Computed values

Within r2SCAN+rVV10, a substrate-free HfO2 film 3 cation layers thick, cut parallel to the (101) plane of the tetragonal P42/nmc crystal (orientation given for a 3.6 × 3.6 × 5.2 Å bulk cell, each surface carrying 4 adsorbed H2O per 45 Å²) (remark: the same calculation in HSE06 missed its lab check; it may have no barrier to the lower form; sensitive to the arrangement of H; only metastable; the k-mesh can miss a band edge) is found to have an ionisation energy I from bulk Ev (mean of top and bottom faces) of 5.75 eV. Within one-shot HSE06 on r2SCAN+rVV10 orbitals and geometries, a free-standing (-101) slab of monoclinic (P21/c) ZrO2 with 8 cation layers (under -3% biaxial strain, clean surfaces) (remark: not checked against measurements; the k-mesh can miss a band edge) is found to have an average ionization potential of the two surfaces of 7.33 eV, an electron affinity averaged over both surfaces of 2.02 eV and a calculated band-gap energy (counting any surface states) of 5.31 eV. a free-standing (001) slab of monoclinic (P21/c) Hf0.5Zr0.5O2 with 6 cation layers (Hf and Zr ordered on alternate planes, bare slab biaxially strained by +3%) was studied in one-shot HSE06 on r2SCAN+rVV10 orbitals and geometries (remark: this method missed its lab check; the k-mesh can miss a band edge), where its ionisation energy I from bulk Ev (mean of top and bottom faces) equals 8.20 eV.